Simulation summary

compound & symmetry & method & result \\
\hline
lithium aluminum telluride & I-42d, tetragonal & r²SCAN+rVV10 & ρ 4.05 g/cc; signed distance to the hull of all other phases (positive above) -56 meV/atom; cohesive energy per atom 3.42 eV/atom \\
AgTe$_2$ & Pa-3, cubic & r2SCAN & ρ 6.98 g/cc; cohesive energy per atom 2.51 eV/atom; density of states at the Fermi level 0.588 per eV per atom \\
platinum pernitride & Pa-3, cubic & r2SCAN & ρ 13.23 g/cc; signed distance to the hull of all other phases (positive above) 359 meV/atom; cohesive energy per atom 4.74 eV/atom \\
RuMgLi$_2$ & Fm-3m, cubic & r2SCAN & ρ 4.07 g/cc; density of states at the Fermi level 0.589 per eV per atom \\
RbW2SbO8 & Cc & r²SCAN+rVV10 & ρ 6.98 g/cc; signed distance to the hull of all other phases (positive above) 25 meV/atom; cohesive energy per atom 5.79 eV/atom \\
VTaC & P3m1, trigonal & r2SCAN & ρ 10.92 g/cc; signed distance to the hull of all other phases (positive above) 58 meV/atom; cohesive energy per atom 7.32 eV/atom; density of states at the Fermi level 0.30 per eV per atom \\
NbTaBaO$_6$ & P6$_3$, hexagonal & PBEsol & ρ 6.09 g/cc \\
CaMg4Pb2Ge & Amm2 & r2SCAN & ρ 4.77 g/cc; signed distance to the hull of all other phases (positive above) 116 meV/atom; cohesive energy per atom 2.57 eV/atom; density of states at the Fermi level 0.38 per eV per atom \\
HfPbO$_4$ & Pca2$_1$, orthorhombic & r2SCAN & ρ 9.61 g/cc; signed distance to the hull of all other phases (positive above) 22 meV/atom; cohesive energy per atom 5.79 eV/atom \\
LaYBr2 & P-3m1 & r²SCAN+rVV10 & ρ 6.13 g/cc; signed distance to the hull of all other phases (positive above) 137 meV/atom; cohesive energy per atom 4.30 eV/atom; density of states at the Fermi level 0.33 per eV per atom \\
Na2Ca2Br3Cl3 & R3 & r2SCAN & ρ 2.74 g/cc; signed distance to the hull of all other phases (positive above) 19 meV/atom; cohesive energy per atom 3.70 eV/atom \\
TiGa$_2$ZnN$_4$ & P2$_1$, monoclinic & r2SCAN & ρ 5.49 g/cc; signed distance to the hull of all other phases (positive above) 15 meV/atom; cohesive energy per atom 4.72 eV/atom \\